Calculated properties

gaseous GeFI2, name: fluorodiiodogermyl radical by r2SCAN-D4//ωB97X-D3(BJ) (remark: not checked against measurements; probably a little low, as the bonds to iodine come out too short) => vertical electron affinity 2.85 eV, anion vertical electron detachment energy (VEDE) 3.88 eV
gaseous SnCl2I, name: dichloroiodotin by r2SCAN-D4//ωB97X-D3(BJ) (remark: not checked against measurements; probably a little low, as the bonds to iodine come out too short) => vertical electron affinity 3.13 eV, anion vertical electron detachment energy (VEDE) 4.13 eV
gaseous HfH3, name: hafnium trihydride by ωB97M-V//ωB97X-D3(BJ) (remark: not checked against measurements; spin-contaminated) => vertical electron affinity 0.34 eV
gaseous PdO(OH), name: hydroxooxopalladium by ωB97M-V//ωB97X-D3(BJ) (remark: not checked against measurements) => vertical electron affinity 2.61 eV, adiabatic electron affinity (EA_a) 2.70 eV, anion vertical electron detachment energy (VEDE) 2.78 eV
gaseous NiClBr, name: bromochloronickel by PBE0-D3(BJ)//ωB97X-D3(BJ) (remark: not checked against measurements; not a one-electron transition, so may not be a spectrum's first strong band) => vertical electron affinity 2.82 eV, anion vertical electron detachment energy (VEDE) 3.00 eV
gaseous SrI2, name: strontium diiodide by r2SCAN-D4//ωB97X-D3(BJ) (remark: not checked against measurements; probably a little low, as the bonds to iodine come out too short) => vertical electron affinity 1.08 eV, anion vertical electron detachment energy (VEDE) 1.35 eV
gaseous V(vinyl)Cl3, name: trichloro(vinyl)vanadium by ωB97M-V//ωB97X-D3(BJ) (remark: not checked against measurements) => vertical electron affinity 3.12 eV, anion vertical electron detachment energy (VEDE) 4.06 eV
gaseous InClI, name: chloroiodoindium by PBE0-D3(BJ)//ωB97X-D3(BJ) (remark: not checked against measurements; probably a little low, as the bonds to iodine come out too short) => vertical electron affinity 2.57 eV, anion vertical electron detachment energy (VEDE) 3.45 eV